Q: What does LAK on r²SCAN geometries give for an O atom (bonded to 2 In and 1 Ga; 3.86 Å from the defect) at interstitial H (charge +1; as a hydroxyl; nearest metals In at 2.7 Å, In at 2.7 Å, Ga at 2.8 Å, In at 2.8 Å and In at 2.9 Å) in amorphous In-Ga oxide (In:Ga = 1:1) (remark: such values missed their lab check; a learned potential made the glass; includes a lasting rearrangement of the glass)?
A: The nuclear quadrupole coupling constant C_Q of ¹⁷O is 4.46 MHz.

Task: estimate the ωB97M-V//ωB97X-D3(BJ) result for the gas-phase dissociative ionization e⁻ + InMe3(SMe2) → InMe2(SMe2)⁺ + CH3 + 2 e⁻ (remark: not checked against measurements).
Answer: Eth (thermochemical, 0 K) 7.87 eV

Q: What does RPBE//r²SCAN+rVV10 give for the reaction IrCl2(CO)* + CO(g) → IrCl2(CO)2* at the added Ir atom (originally bonded to 3 Ir) on Ir(111) with a single adatom (in-plane supercell area: 1.59 nm2) (remark: not checked against measurements; a state may be metastable)?
A: The ΔE_rxn for the ligand-uptake step is -1.06 eV.

Task: estimate the PBEsol ΔSCF on r²SCAN geometries result for Y_Hf in hafnium(IV) silicate [I4_1/amd, tetragonal] (charge -1, atom: Hf with 8 O at 2.09 to 2.33 Å, 3.6 Å from the defect) (remark: such values missed their lab check, which had only other elements; the frozen core may make Hf's shifts 10 to 20% too large).
Answer: Hf 4f XPS chemical shift relative to the defect-free host -0.32 eV

Q: What does r2SCAN meta-GGA give for polar orthorhombic (Pca2_1) ZrO2, Sn on 3.12% of cation sites, uncompensated O vacancies on 3.12% of O sites (fully relaxed, single Zr31SnO62 SQS) (remark: not checked against measurements)?
A: The tr(ε^S)/3 (static, relative) is 28.3, the average high-frequency dielectric constant ε∞ is 5.42, the static dielectric tensor component ε11 at fixed strain, with 1 along the long axis a is 24.9, the static dielectric constant along b at fixed strain is 29.8 and the static dielectric constant along the polar c axis at fixed strain is 30.2.

Task: estimate the DFT (PBEsol) result for polar orthorhombic ZrO2 (space group 29) with a cation-site Si fraction of 6.25% (0 GPa, one Zr30Si2O64 quasirandom supercell, spatially uniform +P to −P switching, cross-plane oxygen motion through Pbcm) (remark: the same calculation in r2SCAN+rVV10 missed its lab check; real films switch at far lower fields).
Answer: intrinsic Ec from the steepest slope of the path (forward) 17.9 MV/cm and backward intrinsic coercive field (maximum-slope estimate from the switching path) 17.9 MV/cm

Q: What does r2SCAN meta-GGA give for a freestanding 1.5-nm-diameter nanowire oriented along the [110] direction of PtAl [P2_13, cubic] (84-atom Al42Pt42 repeat unit) (remark: magnetic here, unlike the bulk, perhaps spuriously; functionals differ widely on its moments)?
A: The highest atom-resolved magnetic moment is 0.14 μ_B, the minimum local magnetic moment (negative if antiparallel to the largest) is -0.01 μ_B and the sum of local magnetic moments per 84-atom cell is 0.21 μ_B.

Task: estimate the DD-RSH-CAM result for Zr_Si in c-elemental silicon (remark: a charge may not be stable).
Answer: max. stable charge state q 2 e

Task: estimate the transition-state theory on rev-vdW-DF2//r²SCAN+rVV10 result for the reaction O-[C3H9Si]* + WCl5 → O-WCl4* + [C3H9Si]Cl at a full inhibitor layer of (dimethylamino)trimethylsilane (bound by SiMe3(NMe2) + H* → SiC3H9* + C2H7N; 2.8 per nm²) on amorphous SiO2 surface with an OH density of 4.1 nm⁻² (1.45 nm² slab cell, gas phase at 10 Pa) (remark: not checked against measurements; one patch of a glass that a learned potential made; the slab has a lower form; with estimated vibrations).
Answer: Arrhenius activation energy at 400 °C, relative to the adsorbed state 1.89 eV, lg(k/s⁻¹) for the reaction starting from the adsorbed state, 400 °C -1.5, log10 of the reverse rate constant in s⁻¹ at 400 °C 7.1 and log10 of the fraction of impinging molecules that react at 400 °C -15.9

Task: estimate the r2SCAN meta-GGA result for a Ga atom (bonded to 4 O; 3.91 Å from the defect) at interstitial H (charge -1; as H on metal; nearest metals In at 1.9 Å, In at 2.0 Å, Ga at 2.8 Å, Ga at 3.0 Å and In at 3.3 Å) in amorphous In-Ga-Zn oxide (In:Ga:Zn = 2:2:1) (remark: not checked against measurements; a learned potential made the glass; usually not the lowest form at this charge; without the cell's charged background, about 0.2 eV higher per unit of positive charge; with the core hole its sign may differ).
Answer: initial-state gallium 1s core-electron binding energy minus its mean value in the film without defects -0.08 eV and defect-induced initial-state shift in the Ga 1s binding energy of the same atom -0.10 eV

Q: What does CCSD(T)//ωB97X-D3(BJ) give for electron-impact polar dissociation of CI gas to I⁻ + C⁺ (remark: not checked against measurements)?
A: The Eth (thermochemical, 0 K) is 10.90 eV.

Q: What does RPBE on rescaled r²SCAN geometries give for O trapped at a vacancy in Zr [P63/mmc] (O next to 5 Zr, including the vacancy's formation, O taken from O2 gas) (remark: not checked against measurements; a site further from the vacancy may bind it more)?
A: The energy of solution ΔE_sol (ZPE not included) is -3.08 eV and the solution energy with zero-point vibrational energy (ZPVE) evaluated at the r2SCAN level is -3.06 eV.

Q: What does r2SCAN meta-GGA give for an O atom (bonded to 1 In and 3 Zn; 3.10 Å from the defect) at interstitial H (charge -1; as H on metal; nearest metals Zn at 1.6 Å, Zn at 1.7 Å, In at 3.3 Å, Zn at 3.4 Å and Zn at 3.4 Å) in low-density non-crystalline InGaZnO4 (mass density 5.24 g/cm³) (remark: such values missed their lab check; a learned potential made the glass; usually not the lowest form at this charge)?
A: The nuclear quadrupole coupling constant C_Q of ¹⁷O is 2.99 MHz and the asymmetry parameter of the nuclear quadrupole interaction is 0.31.

Q: What does RPBE//rev-vdW-DF2 give for CH3CH(CH3)NCHCNC(CH3)CH3 adsorbed on the Ni(111) surface (remark: the same calculation in rev-vdW-DF2 missed its lab check)?
A: The formation energy relative to CH4(g), NH3(g) and H2(g) is 9.87 eV.

Q: What does r²SCAN+rVV10 give for adsorbed ZrCl4 on hydroxylated bixbyite-type Y2O3(111), 3.1 bridging OH/nm² (coverage 0.52 per nm², reacted: split into ZrCl3 (on O and Y) and Cl (on Y), 1 Zr-Cl bond opened) (remark: not checked against measurements; other products may be lower)?
A: The reactive adsorption energy from the gas (negative if exothermic) is -5.35 eV.

Q: What does optB86b-vdW on r²SCAN geometries give for tungsten diffusing by the vacancy mechanism in Ta4N3 [I4/mmm, tetragonal] (ordered alloy, substitutional on Ta sites and paired with V_Ta, chemical-potential limits at the pure elements or where vacancies form spontaneously, no competing phases considered) (remark: the same calculation in r2SCAN missed its lab check; a lower path may be missing; diffusion in real samples may be far faster)?
A: The activation energy for diffusion including vacancy formation in the tantalum-rich limit is 4.65 eV and the activation energy for diffusion including vacancy formation in the nitrogen-rich limit is 3.85 eV.

Task: estimate the r²SCAN with HSE06 band edges result for Mo_i in monoclinic zirconium(IV) oxide [P2_1/c, monoclinic] (remark: a lower state may be missing; an unsure finite-size correction).
Answer: no-phonon line energy for hole trapping by the defect in charge state +2 2.76 eV, dFC (hole capture, initial charge state +2) 0.90 eV, ⟨ħω⟩ (h⁺ capture, initial q = +2) 70 meV, classical hole capture barrier from the configuration coordinate diagram (initial charge +2) 0.95 eV and FWHM at 300 K of the luminescence from hole capture by a centre of charge +2 0.63 eV

Task: estimate the PBEsol on rescaled r²SCAN geometries result for a free-standing 0.47 nm diameter [110] nanowire of NiSi2 [Fm-3m] (5 atoms per repeat, as Ni2Si3) (remark: its moments gain little, and may vanish with more k-points).
Answer: density of states at the Fermi level 0.891 states/(eV atom)

Q: What does PBEsol ΔSCF on r²SCAN+rVV10 geometries give for a surface Hf atom (bonded to 6 O, and to P of the adsorbate; 1.8 Å below the adsorbate-free surface's top heavy atom) beside intact adsorbed PH3 on hydroxylated (-111) surface of monoclinic HfO2 with 2.3 terminal and 2.3 bridging OH groups per nm² (areal coverage of 0.76 per square nanometer) (remark: its lab check passed, but had no case like this; its calibration, in a metal, may not carry over; less sure for a transition metal in a compound)?
A: The Hf 4f7/2 core-level binding energy (CLBE, from the surface's pre-adsorption vacuum level, aligned to one measured peak) is 21.06 eV.

Q: What does transition-state theory with Eckart tunneling on r²SCAN-D4//ωB97X-D3(BJ) give for Zn(C2H5)2 + CH3OH → Zn(C2H5)(CH3O) + C2H6 (gas-phase protonolysis) (remark: the same calculation in ωB97M-V missed its lab check on rates)?
A: The log10 of the high-pressure-limit rate constant (cm³ molecule⁻¹ s⁻¹) at 100 °C is -20.0, the log10 of the high-pressure-limit rate constant (cm³ molecule⁻¹ s⁻¹) at 200 °C is -18.9, the log10 of the high-pressure-limit rate constant (cm³ molecule⁻¹ s⁻¹) at 300 °C is -18.0 and the log10 of the high-pressure-limit rate constant (cm³ molecule⁻¹ s⁻¹) at 400 °C is -17.4.

Q: What does harmonic transition-state theory on r²SCAN+rVV10//rev-vdW-DF2 give for H atom transfer from adsorbed COOH to the Al-terminated θ-CuAl2(001) surface, leaving CO2* (remark: the same calculation in rev-vdW-DF2 missed its lab check on barriers)?
A: The log10 of the rate constant of the forward reaction in s⁻¹ at 200 °C is 3.7, the log10 of the rate constant of the forward reaction in s⁻¹ at 300 °C is 5.3, the log10 of the rate constant of the forward reaction in s⁻¹ at 400 °C is 6.4 and the log10 of the reverse rate coefficient in s⁻¹ per surface site at 300 °C, for unit coverages of the reacting species is -2.6.

Task: estimate the scalar-relativistic r²SCAN result for an isolated system of one neutral lithium atom and one neutral barium atom (for the lowest-energy unrestricted determinant found).
Answer: net number of unpaired spins at a separation of 0.1 Å 3, net number of unpaired spins at a separation of 0.125 Å 3, net number of unpaired spins at a separation of 0.15 Å 3, net number of unpaired spins at a separation of 0.2 Å 3, net number of unpaired spins at a separation of 0.25 Å 3 and net number of unpaired spins at a separation of 0.3 Å 3

Task: estimate the scalar-relativistic MP2 result for an isolated system of one neutral indium atom and one neutral tellurium atom (classical trajectories on the repulsive branch of the lowest potential curve found, at the stated c.m. energy) (remark: not checked against measurements).
Answer: transport cross-section σtr at E = 100 eV 5.51 Å² and transport cross-section σtr at E = 300 eV 3.63 Å²

Q: What does r2SCAN meta-GGA give for aluminium arsenide [F-43m, cubic] ((111)[11-2] shear loading, all other σij = 0) (remark: on a k-mesh that may miss the band edges)?
A: The calculated band-gap energy under 17.5% shear deformation is 0.77 eV, the calculated band-gap energy under 21% shear deformation is 0.55 eV, the calculated band-gap energy under 24.5% shear deformation is 0.32 eV, the calculated band-gap energy under 28% shear deformation is 0.08 eV, the calculated band-gap energy under 31.5% shear deformation is 0.00 eV and the calculated band-gap energy under 35% shear deformation is 0.00 eV.